Simulation summary

At the r2SCAN+rVV10 level, the reaction Si2H6(g) + Cl* → SiH3* + SiH3Cl(g) (exchange with a surface group; the two bonds swap partners) at a surface Ge atom next to Si on Si(001)-(2×1):Cl (2.36 nm² surface cell) shows a bond distance of the new Si-Ge bond in the product state of 2.39 Å.